DD-r²SCAN run on wurtzite AlN, pair made of Ti substituting for Al and the H interstitial, μ_tot(q = +1) = 1 μB, μ_tot(q = 0) = 0 μB, q = +1 in a metastable atomic configuration (remark: one charge is never the lowest (negative U)) finished: (0/+) defect level above the top of the valence band = 1.73 eV, (0/+) defect level below the bottom of the conduction band = 4.92 eV
r²SCAN run on α-Al2O3 [R-3c], Li substituting for Al, overall spin moment 1 μB when the defect charge is +1, 0 μB when it is 0 (remark: the spin is unsure; this method missed its lab check) finished: (0/+) defect level above the top of the valence band = 0.19 eV, (0/+) defect level below the bottom of the conduction band = 6.96 eV